Computed values

Q: What does r²SCAN+rVV10 give for the reaction CH3* + H* → CH4(g) (recombinative desorption) at two top atoms that face each other across a trough (Ga-CH3 and As-H) on otherwise clean GaAs(110) surface (1.35 nm² cell)?
A: The Bader charge of the reacting Ga atom at the transition state is 0.83 e, the Bader charge of the reacting As atom at the transition state is -0.62 e, the Bader charge of the reacting H atom at the transition state is 0.14 e and the Bader charge of the reacting C atom at the transition state is -0.46 e.